Simulation summary

formula  symmetry  method  result
A15 V3As  No. 223  PBE  lowest optical phonon at the zone centre (negative if imaginary) 144.5 cm⁻¹
NbSnSSe3  P3m1  rev-vdW-DF2  density 5.874 g/cm³; mean distance to the nearest neighbour 2.646 Å; lattice constant a 3.573 Å; lattice constant c 12.29 Å; mean distance from the Sn site to its 6 nearest neighbours 2.681 Å